| Crystal | Space group | Functional | Calculated energy gap [eV] | experiment |
|---|---|---|---|---|
| CsZnBrCl$_2$ | No. 62 | HSE06 | 5.16 | - |
| SnGeTeSe | No. 160 | r2SCAN | 0.13 | - |
| ZrSnO$_4$ | No. 47 | HSE06 | 3.66 | - |
| BiRh$_3$S$_6$ | No. 163 | HSE06 | 1.20 | - |
| Mg2SnTa2O9 | R-3c | HSE06 | 5.46 | - |
| RaGeO$_3$ | No. 194 | HSE06 | 5.17 | - |
| α-germanium selenide | - | HSE06+D3 | 1.38 | band gap 1.08 eV (indirect) |
| rhombohedral BaTiO3 | R3m | HSE06 | 3.96 | BaTiO3 (tetragonal, P4mm): band gap 3.2 eV (approximate) |
| YNbN$_2$ | No. 166 | r2SCAN | 0.00 | - |
| Ga5Sb4P | I-4 | HSE06 | 1.06 | - |
| TiSn$_9$O$_{20}$ | No. 12 | TASK | 3.10 | - |
| LiTl$_2$ZnScTe$_4$ | No. 160 | r2SCAN | 0.56 | - |